Hf$_{2}$NiGe$_{2}$ (C2/m, monoclinic) by r2SCAN (remark: metallic, and in good metals electrons carry most of the heat) => bulk over shear modulus 1.96, longitudinal sound speed 4.87 km/s, transverse sound speed 2.68 km/s, mean sound speed 2.99 km/s, Debye temperature 351 K, minimum lattice thermal conductivity 0.88 W/(m K)
Sc3Zr2Sb3 (P63/mcm) by r2SCAN (remark: metallic, and in good metals electrons carry most of the heat) => bulk over shear modulus 1.86, longitudinal sound speed 5.09 km/s, transverse sound speed 2.85 km/s, mean sound speed 3.17 km/s, Debye temperature 333 K, minimum lattice thermal conductivity 0.74 W/(m K)
GeTa$_{3}$(PO$_{4}$)$_{6}$ (R3, rhombohedral) by r2SCAN => bulk over shear modulus 1.41, longitudinal sound speed 5.54 km/s, transverse sound speed 3.35 km/s, mean sound speed 3.70 km/s, Debye temperature 460 K, minimum lattice thermal conductivity 1.2 W/(m K)
NiCuGa (Cm, monoclinic) by r2SCAN (remark: metallic, and in good metals electrons carry most of the heat) => bulk over shear modulus 4.36, longitudinal sound speed 4.95 km/s, transverse sound speed 2.07 km/s, mean sound speed 2.34 km/s, Debye temperature 306 K, minimum lattice thermal conductivity 0.97 W/(m K)
Hf$_{2}$ZrZn$_{9}$ (R-3m, rhombohedral) by r2SCAN (remark: metallic, and in good metals electrons carry most of the heat) => bulk over shear modulus 1.93, longitudinal sound speed 4.69 km/s, transverse sound speed 2.60 km/s, mean sound speed 2.90 km/s, Debye temperature 345 K, minimum lattice thermal conductivity 0.88 W/(m K)
IrVSe$_{4}$ (Cm, monoclinic) by r2SCAN+rVV10 => bulk over shear modulus 1.94, longitudinal sound speed 3.17 km/s, transverse sound speed 1.75 km/s, mean sound speed 1.95 km/s, Debye temperature 212 K, minimum lattice thermal conductivity 0.49 W/(m K)
CaFe$_{2}$P$_{2}$ (I4/mmm, tetragonal) by r2SCAN (remark: metallic, and in good metals electrons carry most of the heat) => bulk over shear modulus 1.53, longitudinal sound speed 5.09 km/s, transverse sound speed 3.01 km/s, mean sound speed 3.34 km/s, Debye temperature 394 K, minimum lattice thermal conductivity 0.97 W/(m K)
Ti$_{6}$IrZn$_{5}$ (Cmmm, orthorhombic) by r2SCAN (remark: metallic, and in good metals electrons carry most of the heat) => bulk over shear modulus 2.80, longitudinal sound speed 5.31 km/s, transverse sound speed 2.61 km/s, mean sound speed 2.93 km/s, Debye temperature 353 K, minimum lattice thermal conductivity 0.96 W/(m K)